At the DFT-LDA level, wurtzite AlN with B on 25% of the cation sites (stress-free, one quasi-random Al36B12N48 cell, uniform polarization reversal through the layered hexagonal structure) (remark: not checked against measurements) shows a polarization switching barrier of 297.2 meV per formula unit and an energy difference between the reversed and initial states at fixed dopant positions of -3.7 meV per formula unit.
At the r2SCAN+rVV10 level, polar orthorhombic (Pca21) ZrO2 with Ca on 3.12% of the cation sites and compensating vacancies on 1.56% of the O sites ((111) film at -3% biaxial strain, one quasi-random Zr31CaO63 cell, lowest unconstrained path found for polarization reversal in 32 formula units) (remark: not checked against measurements; the path passes a structure below both polar states) shows a polarization switching barrier of 18.6 meV per formula unit.